Calculated properties

Within r²SCAN, NaLiCl2 (P4/mmm) is found to have a hole effective mass in the ab plane of 2.6 m0 and a c-axis hole mass m_h,c of 2.6 m0.

V3O2F5 (Immm) was studied in r2SCAN+U, where its b-axis hole mass m_h,b equals 2.7 m0 and its hole effective mass along [100] equals 20 m0.